{"formula": "AgAu3Pd4", "sg": "C2/m", "case": "+3% biaxial strain in the (100) plane, other dimensions held", "xc": "PBE", "DOS within ~0.2 eV of E_F [states/eV per atom]": 0.631, "average in-plane stress (σ_xx + σ_yy)/2 (tensile > 0) [GPa]": 7.962}
{"formula": "In2NSb", "sg": "P3m1", "xc": "PBE", "remark": "doubtful", "DOS within ~0.2 eV of E_F [states/eV per atom]": 0.268, "avg. Fermi velocity v_F [10⁵ m/s]": 7.682}
{"formula": "LaNbInC", "sg": "P63mc", "xc": "PBE", "DOS within ~0.2 eV of E_F [states/eV per atom]": 0.744}
{"formula": "Na4PNBr2", "sg": "P3m1", "xc": "PBE+D3", "DOS within ~0.2 eV of E_F [states/eV per atom]": 0.185}
{"formula": "VTiO4", "case": "2D sheet, +1.5% uniaxial strain in its plane, at right angles to a shortest lattice vector, other dimensions held", "xc": "PBEsol", "DOS within ~0.2 eV of E_F [states/eV per atom]": 0.535, "spin polarisation in the vicinity of the Fermi level [%]": 99.80, "highest spin moment of any atom [Bohr magnetons]": 0.944, "E(ε) − E(0) [meV/atom]": 2.282, "uniaxial stress (tension positive) [N/m]": 2.174}
{"formula": "ordered InP0.5Sb0.5", "sg": "R3m", "case": "-1% biaxial strain in the (0001) plane", "xc": "r²SCAN", "DOS within ~0.2 eV of E_F [states/eV per atom]": 0.031}
{"formula": "WV2HfN4", "sg": "P3m1", "case": "at 4.5 GPa", "xc": "PBE", "DOS within ~0.2 eV of E_F [states/eV per atom]": 0.437}
{"formula": "IrSrBaO4", "sg": "I4mm", "xc": "revPBE", "DOS within ~0.2 eV of E_F [states/eV per atom]": 0.530}
{"formula": "ordered Zr0.5Hf0.5VSi2", "sg": "Pmm2", "case": "at 4 GPa", "xc": "LAK", "DOS within ~0.2 eV of E_F [states/eV per atom]": 0.394}
{"formula": "CrTiC2", "sg": "R-3m", "xc": "r²SCAN", "DOS within ~0.2 eV of E_F [states/eV per atom]": 0.447, "avg. Fermi velocity v_F [10⁵ m/s]": 3.109}
{"formula": "Ta3HfSi4", "sg": "Pm", "xc": "PBEsol", "DOS within ~0.2 eV of E_F [states/eV per atom]": 0.497}
{"formula": "VZrN2", "sg": "R-3m", "case": "at 4 GPa", "xc": "PBEsol", "DOS within ~0.2 eV of E_F [states/eV per atom]": 0.474, "avg. Fermi velocity v_F [10⁵ m/s]": 4.601}
{"formula": "HgSiSb2", "sg": "P4/mmm", "xc": "rSCAN", "DOS within ~0.2 eV of E_F [states/eV per atom]": 0.400, "avg. Fermi velocity v_F [10⁵ m/s]": 9.688}
{"formula": "PbK2ClF6", "sg": "Fm-3m", "xc": "LAK", "DOS within ~0.2 eV of E_F [states/eV per atom]": 0.881}
{"formula": "Zr2CSn MAX phase", "sg": "P63/mmc", "xc": "r²SCAN", "DOS within ~0.2 eV of E_F [states/eV per atom]": 0.379}
{"formula": "Ag5Ge2", "sg": "R-3m", "xc": "PBEsol", "DOS within ~0.2 eV of E_F [states/eV per atom]": 0.316}
{"formula": "TiW", "sg": "Cmmm", "case": "+2% biaxial strain in the (001) plane", "xc": "PBE", "DOS within ~0.2 eV of E_F [states/eV per atom]": 1.344, "avg. Fermi velocity v_F [10⁵ m/s]": 4.052, "E(ε) − E(0) [meV/atom]": 10.26, "average in-plane stress (σ_xx + σ_yy)/2 (tensile > 0) [GPa]": 5.070}
{"formula": "AlCr2B2 MAB phase", "xc": "revPBE", "DOS within ~0.2 eV of E_F [states/eV per atom]": 0.501}
{"formula": "Sn2Pd", "sg": "I4/mmm", "xc": "PBEsol", "DOS within ~0.2 eV of E_F [states/eV per atom]": 0.500, "avg. Fermi velocity v_F [10⁵ m/s]": 8.400}
{"formula": "ZnNiZr2Ge2", "sg": "Immm", "case": "-2.4% biaxial strain in the (010) plane", "xc": "PBE", "DOS within ~0.2 eV of E_F [states/eV per atom]": 0.445, "E(ε) − E(0) [meV/atom]": 15.69, "average in-plane stress (σ_xx + σ_yy)/2 (tensile > 0) [GPa]": -6.253}
{"formula": "LiNiO2", "sg": "P4/mmm", "xc": "PBEsol", "DOS within ~0.2 eV of E_F [states/eV per atom]": 0.689, "avg. Fermi velocity v_F [10⁵ m/s]": 3.545, "highest spin moment of any atom [Bohr magnetons]": 0.000}
{"formula": "B2 TiRu", "sg": "Pm-3m", "xc": "r²SCAN", "DOS within ~0.2 eV of E_F [states/eV per atom]": 0.222, "avg. Fermi velocity v_F [10⁵ m/s]": 7.463, "Voigt–Reuss–Hill shear modulus [GPa]": 118.8, "modulus of elasticity (Hill average) [GPa]": 304.2, "elastic stiffness constant C11 [GPa]": 456.5, "elastic stiffness constant C12 [GPa]": 117.8}
{"formula": "Nb3Ti2N5", "sg": "R-3m", "case": "at 20 GPa", "xc": "PBE", "DOS within ~0.2 eV of E_F [states/eV per atom]": 0.434}
{"formula": "Si2CGe", "sg": "Pm", "xc": "PBEsol", "DOS within ~0.2 eV of E_F [states/eV per atom]": 0.170}